Relaxed structures from a DFT study of Hf(HCl)Cp(NH)Cl2 adsorbed on Hf/N-terminated HfN(100)

They can include metastable forms and reference structures, such as a clean host or a free molecule. Learned potentials proposed many of the starting structures, and made any amorphous part.

A slab (C5Cl3H7Hf61N61), relaxed in rev-vdW-DF2 with the first 60 atoms held:
137
Lattice="13.205 0 0 -6.2141 11.6514 0 0 0 27.5" pbc="T T F"
N 0.01 0 6
Hf 8.166 0.388 6
N 3.117 0.777 6
Hf 11.273 1.165 6
N 6.224 1.554 6
Hf 1.175 1.942 6
N 9.331 2.33 6
Hf 4.282 2.719 6
N -0.767 3.107 6
Hf 7.389 3.495 6
N 2.34 3.884 6
Hf 10.496 4.272 6
N 5.447 4.661 6
Hf 0.398 5.049 6
N 8.554 5.437 6
Hf 3.505 5.826 6
N -1.544 6.214 6
Hf 6.613 6.603 6
N 1.563 6.991 6
Hf -3.485 7.379 6
N 4.671 7.768 6
Hf -0.378 8.156 6
N 7.778 8.544 6
Hf 2.729 8.933 6
N -2.32 9.321 6
Hf 5.836 9.71 6
N 0.787 10.098 6
Hf -4.262 10.486 6
N 3.894 10.875 6
Hf -1.155 11.263 6
Hf 0.01 0 8.265
N 8.166 0.388 8.265
Hf 3.117 0.777 8.265
N 11.273 1.165 8.265
Hf 6.224 1.554 8.265
N 1.175 1.942 8.265
Hf 9.331 2.33 8.265
N 4.282 2.719 8.265
Hf -0.767 3.107 8.265
N 7.389 3.495 8.265
Hf 2.34 3.884 8.265
N 10.496 4.272 8.265
Hf 5.447 4.661 8.265
N 0.398 5.049 8.265
Hf 8.554 5.437 8.265
N 3.505 5.826 8.265
Hf -1.544 6.214 8.265
N 6.613 6.603 8.265
Hf 1.563 6.991 8.265
N -3.485 7.379 8.265
Hf 4.671 7.768 8.265
N -0.378 8.156 8.265
Hf 7.778 8.544 8.265
N 2.729 8.933 8.265
Hf -2.32 9.321 8.265
N 5.836 9.71 8.265
Hf 0.787 10.098 8.265
N -4.262 10.486 8.265
Hf 3.894 10.875 8.265
N -1.155 11.263 8.265
Hf 8.164 0.388 10.53
Hf 11.273 1.165 10.531
Hf 1.177 1.943 10.53
Hf 4.282 2.72 10.532
Hf 7.396 3.508 10.528
Hf 10.485 4.279 10.53
Hf 0.401 5.048 10.532
Hf 3.507 5.827 10.532
Hf 6.632 6.609 10.546
Hf -3.505 7.374 10.538
Hf -0.379 8.156 10.532
Hf 2.727 8.933 10.535
Hf 5.846 9.702 10.53
Hf -4.269 10.475 10.528
Hf -1.155 11.262 10.529
N 0.011 -0.001 10.568
N 3.115 0.77 10.57
N 6.226 1.56 10.57
N 9.33 2.331 10.568
N -0.771 3.11 10.57
N 2.342 3.885 10.565
N 5.452 4.665 10.562
N 8.555 5.438 10.576
N -1.549 6.215 10.575
N 1.563 6.99 10.566
N 4.676 7.768 10.562
N 7.778 8.545 10.574
N -2.325 9.316 10.573
N 0.785 10.098 10.566
N 3.898 10.872 10.57
Hf 0.008 0.003 12.716
Hf 3.118 0.782 12.717
Hf 6.222 1.55 12.717
Hf 9.332 2.328 12.716
Hf -0.764 3.105 12.717
Hf 2.34 3.884 12.717
Hf 5.447 4.663 12.712
Hf -1.541 6.213 12.72
Hf 1.564 6.992 12.718
Hf 4.671 7.765 12.713
Hf -2.318 9.322 12.72
Hf 0.787 10.097 12.719
Hf 3.891 10.876 12.717
N 7.383 3.483 12.814
N 10.506 4.265 12.826
Hf 8.552 5.431 12.809
N 6.604 6.601 12.848
N -3.477 7.382 12.833
Hf 7.774 8.553 12.806
N 5.825 9.719 12.821
N -4.255 10.5 12.812
N 8.163 0.389 12.859
N 11.272 1.165 12.859
N 1.177 1.942 12.859
N 4.283 2.719 12.861
N 0.398 5.048 12.859
N 3.506 5.827 12.852
N -0.38 8.155 12.859
N 2.728 8.933 12.863
N -1.157 11.263 12.857
H 4.403 7.66 15.332
H 4.92 4.975 15.379
Cl 7.815 8.941 15.439
Cl 8.617 5.115 15.459
C 5.07 5.689 16.191
C 4.802 7.073 16.163
Hf 7.369 6.862 16.743
C 5.512 5.354 17.504
C 5.075 7.604 17.456
H 5.795 4.361 17.848
H 4.976 8.646 17.756
N 8.465 7.102 18.183
C 5.476 6.533 18.295
H 8.895 7.192 19.102
Cl 7.411 10.095 19.216
H 5.749 6.611 19.342
H 7.026 11.211 19.745

A slab (C5Cl3H7Hf61N61), relaxed in rev-vdW-DF2 with the first 60 atoms held:
137
Lattice="13.205 0 0 -6.2141 11.6514 0 0 0 27.5" pbc="T T F"
N 0.01 0 6
Hf 8.166 0.388 6
N 3.117 0.777 6
Hf 11.273 1.165 6
N 6.224 1.554 6
Hf 1.175 1.942 6
N 9.331 2.33 6
Hf 4.282 2.719 6
N -0.767 3.107 6
Hf 7.389 3.495 6
N 2.34 3.884 6
Hf 10.496 4.272 6
N 5.447 4.661 6
Hf 0.398 5.049 6
N 8.554 5.437 6
Hf 3.505 5.826 6
N -1.544 6.214 6
Hf 6.613 6.603 6
N 1.563 6.991 6
Hf -3.485 7.379 6
N 4.671 7.768 6
Hf -0.378 8.156 6
N 7.778 8.544 6
Hf 2.729 8.933 6
N -2.32 9.321 6
Hf 5.836 9.71 6
N 0.787 10.098 6
Hf -4.262 10.486 6
N 3.894 10.875 6
Hf -1.155 11.263 6
Hf 0.01 0 8.265
N 8.166 0.388 8.265
Hf 3.117 0.777 8.265
N 11.273 1.165 8.265
Hf 6.224 1.554 8.265
N 1.175 1.942 8.265
Hf 9.331 2.33 8.265
N 4.282 2.719 8.265
Hf -0.767 3.107 8.265
N 7.389 3.495 8.265
Hf 2.34 3.884 8.265
N 10.496 4.272 8.265
Hf 5.447 4.661 8.265
N 0.398 5.049 8.265
Hf 8.554 5.437 8.265
N 3.505 5.826 8.265
Hf -1.544 6.214 8.265
N 6.613 6.603 8.265
Hf 1.563 6.991 8.265
N -3.485 7.379 8.265
Hf 4.671 7.768 8.265
N -0.378 8.156 8.265
Hf 7.778 8.544 8.265
N 2.729 8.933 8.265
Hf -2.32 9.321 8.265
N 5.836 9.71 8.265
Hf 0.787 10.098 8.265
N -4.262 10.486 8.265
Hf 3.894 10.875 8.265
N -1.155 11.263 8.265
Hf 8.159 0.391 10.518
Hf 11.304 1.164 10.526
Hf 4.258 2.711 10.512
Hf 7.392 3.504 10.529
Hf 10.508 4.259 10.536
Hf 0.399 5.015 10.53
Hf 3.487 5.804 10.527
Hf 6.619 6.62 10.524
Hf -3.505 7.388 10.529
Hf -0.376 8.15 10.524
Hf 2.717 8.927 10.515
Hf 5.859 9.719 10.503
Hf -4.27 10.505 10.512
Hf -1.17 11.276 10.521
N 0.016 0.009 10.606
N 3.124 0.774 10.573
N 6.216 1.562 10.564
N 9.339 2.322 10.571
N -0.765 3.096 10.591
N 2.333 3.864 10.575
N 5.441 4.664 10.571
N 8.56 5.441 10.573
N -1.547 6.21 10.573
N 1.555 6.976 10.557
N 4.666 7.771 10.571
N 7.779 8.56 10.624
N -2.321 9.323 10.577
N 0.777 10.1 10.562
N 3.898 10.874 10.569
Hf 1.181 1.927 10.653
Hf 6.248 1.566 12.703
Hf 9.312 2.329 12.711
Hf 5.459 4.662 12.707
Hf 8.551 5.444 12.721
Hf -1.544 6.216 12.712
Hf 1.549 6.994 12.703
Hf 4.646 7.756 12.704
Hf -2.311 9.305 12.712
N 5.738 9.688 12.7
Hf 0.785 10.094 12.707
N -4.191 10.487 12.692
Hf 3.857 10.872 12.693
N 11.255 1.131 12.786
N 4.31 2.738 12.758
Hf 2.356 3.944 12.816
N 10.475 4.281 12.828
N 0.376 5.054 12.805
N 3.514 5.838 12.822
N 6.607 6.616 12.846
N 2.72 8.925 12.846
N -1.123 11.25 12.823
N 8.161 0.387 12.861
Hf 3.187 0.748 12.94
Hf -0.817 3.103 12.855
N 7.388 3.505 12.867
N -3.496 7.393 12.867
N -0.379 8.151 12.862
Hf 7.76 8.581 12.865
Hf 7.015 11.516 12.938
N 1.172 1.906 12.978
H 6.472 9.059 14.941
N 3.068 0.853 15.029
C 7.3 9.817 14.975
Hf 1.275 1.68 15.186
H 5.734 11.434 15.219
C 6.815 11.227 15.296
Cl 2.335 4.069 15.384
Cl -0.99 3.029 15.473
H 3.765 0.494 15.684
H -4.261 8.662 16.028
C -4.872 9.567 15.984
C -5.739 11.648 16.557
C -4.796 10.597 16.885
H -0.112 0.495 17.34
H -4.108 10.626 17.733
Cl 2.075 2.409 18.096
H 1.641 1.393 18.772

A slab (C5Cl3H7Hf61N61), relaxed in rev-vdW-DF2 with the first 60 atoms held:
137
Lattice="13.205 0 0 -6.2141 11.6514 0 0 0 27.5" pbc="T T F"
N 0.01 0 6
Hf 8.166 0.388 6
N 3.117 0.777 6
Hf 11.273 1.165 6
N 6.224 1.554 6
Hf 1.175 1.942 6
N 9.331 2.33 6
Hf 4.282 2.719 6
N -0.767 3.107 6
Hf 7.389 3.495 6
N 2.34 3.884 6
Hf 10.496 4.272 6
N 5.447 4.661 6
Hf 0.398 5.049 6
N 8.554 5.437 6
Hf 3.505 5.826 6
N -1.544 6.214 6
Hf 6.613 6.603 6
N 1.563 6.991 6
Hf -3.485 7.379 6
N 4.671 7.768 6
Hf -0.378 8.156 6
N 7.778 8.544 6
Hf 2.729 8.933 6
N -2.32 9.321 6
Hf 5.836 9.71 6
N 0.787 10.098 6
Hf -4.262 10.486 6
N 3.894 10.875 6
Hf -1.155 11.263 6
Hf 0.01 0 8.265
N 8.166 0.388 8.265
Hf 3.117 0.777 8.265
N 11.273 1.165 8.265
Hf 6.224 1.554 8.265
N 1.175 1.942 8.265
Hf 9.331 2.33 8.265
N 4.282 2.719 8.265
Hf -0.767 3.107 8.265
N 7.389 3.495 8.265
Hf 2.34 3.884 8.265
N 10.496 4.272 8.265
Hf 5.447 4.661 8.265
N 0.398 5.049 8.265
Hf 8.554 5.437 8.265
N 3.505 5.826 8.265
Hf -1.544 6.214 8.265
N 6.613 6.603 8.265
Hf 1.563 6.991 8.265
N -3.485 7.379 8.265
Hf 4.671 7.768 8.265
N -0.378 8.156 8.265
Hf 7.778 8.544 8.265
N 2.729 8.933 8.265
Hf -2.32 9.321 8.265
N 5.836 9.71 8.265
Hf 0.787 10.098 8.265
N -4.262 10.486 8.265
Hf 3.894 10.875 8.265
N -1.155 11.263 8.265
Hf 8.168 0.389 10.532
Hf 11.293 1.17 10.546
Hf 1.156 1.936 10.538
Hf 4.282 2.719 10.532
Hf 7.387 3.495 10.534
Hf 10.507 4.264 10.529
Hf 0.391 5.037 10.53
Hf 3.506 5.824 10.53
Hf 6.61 6.601 10.53
Hf -3.485 7.379 10.531
Hf -0.376 8.156 10.53
Hf 2.729 8.934 10.533
Hf 5.842 9.721 10.529
Hf -4.273 10.492 10.528
Hf -1.153 11.262 10.532
N 0.011 0 10.575
N 3.112 0.777 10.574
N 6.224 1.552 10.566
N 9.336 2.33 10.563
N -0.767 3.107 10.575
N 2.335 3.878 10.574
N 5.445 4.66 10.566
N 8.559 5.434 10.57
N -1.543 6.212 10.568
N 1.562 6.984 10.57
N 4.673 7.774 10.57
N 7.777 8.545 10.568
N -2.324 9.324 10.57
N 0.789 10.098 10.565
N 3.899 10.879 10.562
Hf 3.12 0.776 12.72
Hf 6.224 1.554 12.718
Hf 9.331 2.328 12.713
Hf 2.342 3.884 12.72
Hf 5.447 4.659 12.719
Hf 8.551 5.438 12.717
Hf -1.545 6.216 12.716
Hf 1.564 6.995 12.718
Hf 4.669 7.763 12.717
Hf 7.778 8.541 12.716
Hf -2.317 9.318 12.717
Hf 0.787 10.098 12.717
Hf 3.893 10.877 12.713
N 11.265 1.162 12.849
N 1.184 1.943 12.833
Hf -0.771 3.112 12.808
N 10.486 4.28 12.82
N 0.405 5.06 12.818
N 5.83 9.696 12.815
N -4.251 10.477 12.82
Hf -6.204 11.643 12.806
N 8.167 0.389 12.852
N 4.281 2.717 12.859
N 7.389 3.495 12.863
N 3.504 5.825 12.857
N 6.61 6.602 12.859
N -3.486 7.378 12.859
N -0.376 8.155 12.859
N 2.73 8.932 12.862
N -1.155 11.261 12.859
H 3.488 11.006 15.342
H 9.047 2.011 15.37
Cl 7.15 11.307 15.449
Cl -0.788 3.451 15.451
C 9.821 0.058 16.17
C 9.48 1.426 16.185
Hf 12.056 1.344 16.743
C 9.735 1.93 17.494
C 4.076 11.356 17.468
H 9.582 2.954 17.827
H 4.415 10.37 17.778
N -0.06 1.614 18.184
C 10.199 0.855 18.296
H 0.37 1.704 19.102
H 10.476 0.914 19.343
Cl -1.247 4.512 19.285
H -1.677 5.601 19.834

A slab (C5Cl3H7Hf61N61), relaxed in rev-vdW-DF2 with the first 60 atoms held:
137
Lattice="13.205 0 0 -6.2141 11.6514 0 0 0 27.5" pbc="T T F"
N 0.01 0 6
Hf 8.166 0.388 6
N 3.117 0.777 6
Hf 11.273 1.165 6
N 6.224 1.554 6
Hf 1.175 1.942 6
N 9.331 2.33 6
Hf 4.282 2.719 6
N -0.767 3.107 6
Hf 7.389 3.495 6
N 2.34 3.884 6
Hf 10.496 4.272 6
N 5.447 4.661 6
Hf 0.398 5.049 6
N 8.554 5.437 6
Hf 3.505 5.826 6
N -1.544 6.214 6
Hf 6.613 6.603 6
N 1.563 6.991 6
Hf -3.485 7.379 6
N 4.671 7.768 6
Hf -0.378 8.156 6
N 7.778 8.544 6
Hf 2.729 8.933 6
N -2.32 9.321 6
Hf 5.836 9.71 6
N 0.787 10.098 6
Hf -4.262 10.486 6
N 3.894 10.875 6
Hf -1.155 11.263 6
Hf 0.01 0 8.265
N 8.166 0.388 8.265
Hf 3.117 0.777 8.265
N 11.273 1.165 8.265
Hf 6.224 1.554 8.265
N 1.175 1.942 8.265
Hf 9.331 2.33 8.265
N 4.282 2.719 8.265
Hf -0.767 3.107 8.265
N 7.389 3.495 8.265
Hf 2.34 3.884 8.265
N 10.496 4.272 8.265
Hf 5.447 4.661 8.265
N 0.398 5.049 8.265
Hf 8.554 5.437 8.265
N 3.505 5.826 8.265
Hf -1.544 6.214 8.265
N 6.613 6.603 8.265
Hf 1.563 6.991 8.265
N -3.485 7.379 8.265
Hf 4.671 7.768 8.265
N -0.378 8.156 8.265
Hf 7.778 8.544 8.265
N 2.729 8.933 8.265
Hf -2.32 9.321 8.265
N 5.836 9.71 8.265
Hf 0.787 10.098 8.265
N -4.262 10.486 8.265
Hf 3.894 10.875 8.265
N -1.155 11.263 8.265
Hf 8.159 0.382 10.532
Hf 11.273 1.169 10.531
Hf 1.175 1.942 10.531
Hf 4.281 2.717 10.532
Hf 7.389 3.496 10.53
Hf 10.496 4.273 10.529
Hf 0.4 5.047 10.532
Hf 3.507 5.823 10.529
Hf 6.62 6.613 10.531
Hf -3.491 7.397 10.537
Hf -0.382 8.172 10.538
Hf 2.721 8.938 10.532
Hf 5.847 9.703 10.525
Hf -4.258 10.468 10.545
Hf -1.153 11.247 10.544
N 3.118 0.768 10.564
N 6.22 1.55 10.567
N 9.327 2.328 10.569
N -0.767 3.109 10.566
N 2.341 3.883 10.565
N 5.452 4.665 10.57
N 8.558 5.443 10.574
N -1.545 6.221 10.573
N 1.56 6.994 10.57
N 4.668 7.769 10.571
N 7.778 8.543 10.575
N -2.32 9.32 10.568
N 0.786 10.097 10.558
N 3.899 10.873 10.57
N -6.202 11.648 10.562
Hf 0.01 0.001 12.708
Hf 3.115 0.778 12.713
Hf 6.224 1.555 12.715
Hf 9.333 2.333 12.719
Hf -0.767 3.107 12.718
Hf 2.34 3.883 12.717
Hf 5.444 4.658 12.718
Hf 8.554 5.436 12.72
Hf -1.542 6.21 12.718
Hf 1.566 6.988 12.716
Hf 4.669 7.766 12.715
Hf 3.897 10.879 12.712
N 8.172 0.4 12.84
N 6.606 6.593 12.828
N -3.489 7.367 12.827
N -0.367 8.145 12.826
Hf 7.767 8.549 12.801
N 2.737 8.93 12.843
Hf -2.316 9.317 12.783
N 5.822 9.717 12.812
Hf 0.799 10.105 12.762
N -1.154 11.271 12.847
N 11.273 1.166 12.859
N 1.175 1.94 12.856
N 4.281 2.719 12.861
N 7.389 3.497 12.856
N 10.497 4.274 12.859
N 0.4 5.05 12.859
N 3.507 5.824 12.858
N -4.265 10.495 12.85
H 0.701 0.612 15.394
H 3.43 0.663 15.403
Cl 7.378 8.549 15.478
Cl -2.091 8.921 15.483
Cl 0.911 10.263 15.551
H -0.325 9.748 15.715
C 1.353 0.399 16.241
C 2.763 0.445 16.242
Hf -4.07 9.64 16.869
C 0.925 0.062 17.558
C 3.216 0.148 17.561
H 4.254 0.11 17.887
H 6.884 11.603 17.885
N -3.928 8.534 18.314
C -4.137 11.597 18.381
H -3.856 8.111 19.237
H -4.128 11.355 19.439

A slab (C5Cl3H7Hf61N61), relaxed in rev-vdW-DF2 with the first 60 atoms held:
137
Lattice="13.205 0 0 -6.2141 11.6514 0 0 0 27.5" pbc="T T F"
N 0.01 0 6
Hf 8.166 0.388 6
N 3.117 0.777 6
Hf 11.273 1.165 6
N 6.224 1.554 6
Hf 1.175 1.942 6
N 9.331 2.33 6
Hf 4.282 2.719 6
N -0.767 3.107 6
Hf 7.389 3.495 6
N 2.34 3.884 6
Hf 10.496 4.272 6
N 5.447 4.661 6
Hf 0.398 5.049 6
N 8.554 5.437 6
Hf 3.505 5.826 6
N -1.544 6.214 6
Hf 6.613 6.603 6
N 1.563 6.991 6
Hf -3.485 7.379 6
N 4.671 7.768 6
Hf -0.378 8.156 6
N 7.778 8.544 6
Hf 2.729 8.933 6
N -2.32 9.321 6
Hf 5.836 9.71 6
N 0.787 10.098 6
Hf -4.262 10.486 6
N 3.894 10.875 6
Hf -1.155 11.263 6
Hf 0.01 0 8.265
N 8.166 0.388 8.265
Hf 3.117 0.777 8.265
N 11.273 1.165 8.265
Hf 6.224 1.554 8.265
N 1.175 1.942 8.265
Hf 9.331 2.33 8.265
N 4.282 2.719 8.265
Hf -0.767 3.107 8.265
N 7.389 3.495 8.265
Hf 2.34 3.884 8.265
N 10.496 4.272 8.265
Hf 5.447 4.661 8.265
N 0.398 5.049 8.265
Hf 8.554 5.437 8.265
N 3.505 5.826 8.265
Hf -1.544 6.214 8.265
N 6.613 6.603 8.265
Hf 1.563 6.991 8.265
N -3.485 7.379 8.265
Hf 4.671 7.768 8.265
N -0.378 8.156 8.265
Hf 7.778 8.544 8.265
N 2.729 8.933 8.265
Hf -2.32 9.321 8.265
N 5.836 9.71 8.265
Hf 0.787 10.098 8.265
N -4.262 10.486 8.265
Hf 3.894 10.875 8.265
N -1.155 11.263 8.265
Hf 8.169 0.394 10.533
Hf 11.287 1.178 10.513
Hf 4.257 2.716 10.524
Hf 7.393 3.497 10.532
Hf 10.505 4.268 10.483
Hf 0.399 5.027 10.513
Hf 3.489 5.801 10.529
Hf 6.612 6.601 10.521
Hf -3.487 7.375 10.531
Hf -0.384 8.151 10.532
Hf 2.726 8.935 10.519
Hf 5.846 9.73 10.532
Hf -4.265 10.507 10.527
Hf -1.17 11.271 10.537
N 0.011 0.01 10.581
N 3.108 0.784 10.584
N 6.22 1.56 10.579
N 9.338 2.331 10.607
N -0.759 3.104 10.572
N 2.339 3.886 10.578
N 5.443 4.654 10.575
N 8.554 5.437 10.577
N -1.541 6.207 10.609
N 1.557 6.982 10.571
N 4.667 7.767 10.574
N 7.781 8.551 10.571
N -2.327 9.32 10.572
N 0.783 10.099 10.557
N 3.899 10.886 10.568
Hf 1.176 1.951 10.663
N 10.455 4.295 12.628
N 11.261 1.149 12.746
Hf 6.242 1.551 12.717
Hf 5.457 4.666 12.714
N 0.4 5.076 12.722
Hf 8.561 5.432 12.741
Hf 1.557 7.015 12.708
Hf 4.669 7.77 12.709
Hf 7.774 8.534 12.711
Hf -2.315 9.306 12.715
Hf 0.784 10.1 12.709
Hf 3.875 10.868 12.707
Hf 3.17 0.737 12.817
Hf 9.346 2.362 12.806
N 4.301 2.724 12.79
N 7.38 3.497 12.849
N 3.514 5.849 12.835
Hf -1.568 6.184 12.808
N -3.492 7.384 12.847
N 5.82 9.686 12.818
N -4.271 10.466 12.804
N -1.138 11.252 12.842
Hf 6.958 11.62 12.84
N 8.175 0.395 12.871
N 1.17 1.956 12.934
Hf -0.848 3.149 12.868
N 6.608 6.603 12.857
N -0.382 8.144 12.869
N 2.725 8.935 12.855
Hf 2.338 3.94 12.962
Hf 1.002 2.162 15.08
N 2.112 3.816 15.073
C 10.63 2.852 15.243
C -1.182 3.374 15.207
C -1.379 4.85 15.221
Cl 3.136 0.65 15.43
C 9.725 3.928 15.432
C 10.453 5.144 15.42
H -0.552 5.531 15.442
H 10.414 1.806 15.474
Cl 6.699 11.584 15.465
H 8.659 3.827 15.645
H -3.165 6.134 15.626
H 2.617 4.376 15.764
H -0.57 3.037 16.142
H 2.468 1.357 17.605
Cl 1.412 2.072 17.915
